## C-doped GaAs (F-43m, 8.1×10²⁰ cm⁻³, 3.7% of Ga sites substituted), periodic array of neutral dopants, at the undoped r2SCAN lattice, no spin-orbit coupling
r2SCAN results
remark: not checked against measurements
E$_{V}$(doped) − E$_{V}$(undoped) with the host cores aligned: -0.025 eV
Bloch spectral weight of the VB edge: 97 %
projection of the VBM state onto C: 0.4 %

## Bi-doped 4H-SiC (P6₃mc, 3.0×10²¹ cm⁻³, 6.25% of Si sites substituted), periodic array of neutral dopants, site beside 4 C (quasi-cubic), at the undoped r2SCAN lattice, site symmetry 3m, no spin-orbit coupling
r2SCAN results
remark: not checked against measurements; another form is close in energy, and other methods may prefer it; its carriers are neither clearly free nor bound
E$_{V}$(doped) − E$_{V}$(undoped) with the host cores aligned: -0.041 eV
Bloch spectral weight of the VB edge: 85 %
projection of the VBM state onto Bi: 6.4 %

## Ge (Fd-3m) with In on 3.12% of the Ge sites (1.4×10²¹ cm⁻³), periodic array of neutral dopants, at the undoped r2SCAN lattice, no spin-orbit coupling, conduction band edge taken at L
LAK on r²SCAN geometries results
remark: not checked against measurements
E$_{V}$(doped) − E$_{V}$(undoped) with the host cores aligned: 0.233 eV
Bloch spectral weight of the VB edge: 91 %
projection of the VBM state onto In: 6.1 %
energy shift of the bottom of the conduction band on doping, with the cores of the host atoms lined up: 0.110 eV
remaining spectral weight at the bottom of the conduction band: 89 %
In contribution to the conduction band minimum: 1.2 %

## Zr-doped SnO$_{2}$ (P42/mnm, 3.12% of Sn sites substituted, 8.6×10²⁰ cm⁻³), periodic array of neutral dopants, at the undoped r2SCAN lattice, no spin-orbit coupling
HSE06 on r²SCAN geometries results
remark: not checked against measurements
E$_{V}$(doped) − E$_{V}$(undoped) with the host cores aligned: 0.002 eV
Bloch spectral weight of the VB edge: 100 %
projection of the VBM state onto Zr: 0.0 %
energy shift of the bottom of the conduction band on doping, with the cores of the host atoms lined up: 0.138 eV
remaining spectral weight at the bottom of the conduction band: 95 %
Zr contribution to the conduction band minimum: 0.4 %

## ZnO (space group P6_3mc) doped with 8.8×10²⁰ cm⁻³ of Hf replacing 2.08% of the Zn atoms, periodic array of neutral dopants, at the undoped r2SCAN lattice, no spin-orbit coupling
r2SCAN results
remark: not checked against measurements
E$_{V}$(doped) − E$_{V}$(undoped) with the host cores aligned: -0.012 eV
Bloch spectral weight of the VB edge: 87 %
projection of the VBM state onto Hf: 0.1 %
energy shift of the bottom of the conduction band on doping, with the cores of the host atoms lined up: -0.049 eV
remaining spectral weight at the bottom of the conduction band: 99 %
Hf contribution to the conduction band minimum: 1.1 %

## 3C-SiC (F-43m) with In on 3.7% of the C sites (1.8×10²¹ cm⁻³), periodic array of neutral dopants, at the undoped r2SCAN lattice, no spin-orbit coupling
TASK on r²SCAN geometries results
remark: not checked against measurements
E$_{V}$(doped) − E$_{V}$(undoped) with the host cores aligned: -0.260 eV
Bloch spectral weight of the VB edge: 79 %
projection of the VBM state onto In: 0.9 %
exchange splitting of the valence band maximum (minority minus majority spin): 0.013 eV
energy shift of the bottom of the conduction band on doping, with the cores of the host atoms lined up: -0.014 eV
remaining spectral weight at the bottom of the conduction band: 89 %

## heavily boron-doped 3C-SiC (F-43m, doping concentration 1.8×10²¹ cm⁻³, 3.7% Si-site substitution), periodic array of neutral dopants, at the undoped r2SCAN lattice, no spin-orbit coupling
LAK on r²SCAN geometries results
remark: not checked against measurements
E$_{V}$(doped) − E$_{V}$(undoped) with the host cores aligned: 0.185 eV
Bloch spectral weight of the VB edge: 94 %
projection of the VBM state onto B: 2.1 %
energy shift of the bottom of the conduction band on doping, with the cores of the host atoms lined up: 0.151 eV
remaining spectral weight at the bottom of the conduction band: 99 %
B contribution to the conduction band minimum: 0.7 %

## Ge-doped 4H-SiC (P6₃mc, 1.0×10²¹ cm⁻³, 2.08% of C sites substituted), periodic array of neutral dopants, site beside 4 Si (quasi-cubic), at the undoped r2SCAN lattice, site symmetry 3m, no spin-orbit coupling
r2SCAN results
remark: not checked against measurements; another form is close in energy, and other methods may prefer it
E$_{V}$(doped) − E$_{V}$(undoped) with the host cores aligned: 0.330 eV
Bloch spectral weight of the VB edge: 54 %
projection of the VBM state onto Ge: 18 %
energy shift of the bottom of the conduction band on doping, with the cores of the host atoms lined up: 0.014 eV
remaining spectral weight at the bottom of the conduction band: 98 %
Ge contribution to the conduction band minimum: 1.3 %

## R3m-structured InGaZnO$_{4}$ with 7.7×10²⁰ Ta atoms per cubic centimeter in place of 6.25% of its In atoms, crystal with Ga and Zn in separate layers, periodic array of neutral dopants, at the undoped r2SCAN lattice, no spin-orbit coupling
r2SCAN results
remark: not checked against measurements
E$_{V}$(doped) − E$_{V}$(undoped) with the host cores aligned: 0.014 eV
Bloch spectral weight of the VB edge: 99 %
projection of the VBM state onto Ta: 0.0 %
energy shift of the bottom of the conduction band on doping, with the cores of the host atoms lined up: -0.016 eV
remaining spectral weight at the bottom of the conduction band: 99 %
Ta contribution to the conduction band minimum: 1.0 %

## In2O3 (Ia-3) with Tl on 6.25% of the In sites (1.9×10²¹ cm⁻³), periodic array of neutral dopants, site beside 6 O, at the undoped r2SCAN lattice, site symmetry 2, no spin-orbit coupling
LAK on r²SCAN geometries results
remark: not checked against measurements; another form is close in energy, and other methods may prefer it
E$_{V}$(doped) − E$_{V}$(undoped) with the host cores aligned: 0.010 eV
Bloch spectral weight of the VB edge: 98 %
projection of the VBM state onto Tl: 1.2 %
energy shift of the bottom of the conduction band on doping, with the cores of the host atoms lined up: -0.149 eV
remaining spectral weight at the bottom of the conduction band: 98 %
Tl contribution to the conduction band minimum: 8.0 %

## P-doped 3C-SiC (F-43m, 7.6×10²⁰ cm⁻³, 1.56% of C sites substituted), periodic array of neutral dopants, at the undoped r2SCAN lattice, no spin-orbit coupling
r2SCAN results
remark: not checked against measurements
E$_{V}$(doped) − E$_{V}$(undoped) with the host cores aligned: -0.008 eV
Bloch spectral weight of the VB edge: 99 %
projection of the VBM state onto P: 2.1 %
energy shift of the bottom of the conduction band on doping, with the cores of the host atoms lined up: -0.062 eV
remaining spectral weight at the bottom of the conduction band: 99 %
P contribution to the conduction band minimum: 1.7 %

## Ge (Fd-3m) with C on 1.56% of the Ge sites (6.8×10²⁰ cm⁻³), periodic array of neutral dopants, at the undoped r2SCAN lattice, no spin-orbit coupling, conduction band edge taken at L
r2SCAN results
remark: not checked against measurements; the doped cell is a semimetal
E$_{V}$(doped) − E$_{V}$(undoped) with the host cores aligned: -0.021 eV
Bloch spectral weight of the VB edge: 96 %
projection of the VBM state onto C: 1.3 %
energy shift of the bottom of the conduction band on doping, with the cores of the host atoms lined up: -0.090 eV
remaining spectral weight at the bottom of the conduction band: 94 %
C contribution to the conduction band minimum: 1.2 %